* Au4Sc (C2/m, monoclinic), neutral Au vacancy (VAu), simulation box of 30 atoms: HSE06 hybrid DFT (remark: doubtful: the average over energy may be far from the value at the Fermi level itself, and can even change the other way) electronic density of states near the Fermi level (within about 0.4 eV) 0.268 states/eV per atom